Computed values

Within r²SCAN, La₂Pt₂O₅ (P4₂/m) is found to have a density of 9.73 g/cm³, an energy above competing phases of -41 meV/atom and a cohesive energy of 6.09 eV/atom.
Fr₃NiO₂(O₂)₂ (P1̄) was studied in r2SCAN+U, where its largest atomic moment equals 0.81 μB, its magnetisation equals 0.14 T and its lead of parallel spins over the best other order equals 2 meV per magnetic atom.
LiLuO2 (R-3m) was studied in r2SCAN+rVV10, where its density equals 7.83 g/cm³, its energy above competing phases equals 72 meV/atom and its cohesive energy equals 6.13 eV/atom.
The (001) surface plane of ThNI (thorium nitride iodide) (P4/nmm) was studied in r2SCAN+D4, where its ionization potential equals 6.19 eV.
Within PBE, UPt3Be2 (P6/mmm) is found to have a density of 15.36 g/cm³, an energy above competing phases of 32 meV/atom, a cohesive energy of 5.73 eV/atom and a states at Fermi level of 1.25 per eV per atom.
Y₃URu₄ (I4̄3m) was studied in PBE, where its volume equals 19.6 Å³/atom.
LiCaSb (P6₃mc) was studied in r²SCAN, where its magnetic moment equals 0.00 μB/atom.
Within r²SCAN, KTlO₂ (I4̄2d) is found to have a formation energy of -1.08 eV/atom.